We ran MACE-MPA-0 (machine-learned potential) on GeHf3Rh3Si2 (P-6, no. 174) (remark: doubtful: the cell and its end members may not have kept one structure) and found that its ΔH_mix relative to HfRhGe (P-62m) and HfRhSi (P-62m) is -4.990 meV per atom.